First-principles data

1. NaAgGeF6 (space group P321): HSE06 hybrid DFT theoretical minimum direct band gap 4.64 eV, theoretical fundamental gap including spin–orbit effects 4.52 eV, mass density 3.87 g/cc, energy above the lowest-energy combination of other phases 17 meV/atom
2. Cs2SnTe4 (space group C2/c): r2SCAN+rVV10 theoretical band gap 1.34 eV